Calculated properties

| Crystal | Space group | Case | Functional | Remark | Result |
|---|---|---|---|---|---|
| Hf2Zr2N3 | P-1, #2 | C_N (next to 2 Hf and 4 Zr), 1 in 12 | PBEsol | - | ΔE_sub 1.77 eV |
| AgZnPS2O2 | C2, #5 | - | PBEsol | - | average nearest-neighbor distance for oxygen atoms 1.548 Å; average nearest-neighbor distance for sulfur atoms 2.057 Å |
| SrCa3Hf4O12 | Pm, #6 | In_Ca (site 2 of 3), 1 in 6 | r²SCAN+rVV10 | - | ΔE_sub 5.35 eV |
| SnGe2Se2Te | Cmc2_1, #36 | (110) facet, 11.4 Å film | N12-SX | - | E_vac − E_CBM 3.14 eV |
| ZrTi2In5 | I4/mmm, #139 | V_In^{0} (next to 6 In, 4 Ti and 2 Zr), 32-atom cell, from the pure elements | HSE06 | doubtful: it includes the strain energy of another functional's geometry | ΔEf 2.10 eV |
| Pt2PdTe6 | - | (11-20) slab, about 10 Å thick ({10-10} on the underlying hexagonal axes) | PBEsol | doubtful | density of states within about 0.2 eV of the Fermi energy 0.363 states/eV per atom |
| CaPbSn2O6 | Amm2, #38 | - | EV93 | - | mean electronic dielectric constant ε∞ 4.459; n∞ (orientational average) 2.112 |
| MgLa2Zn | P4/mmm, #123 | - | HISS | - | calculated Eg 0.00 eV |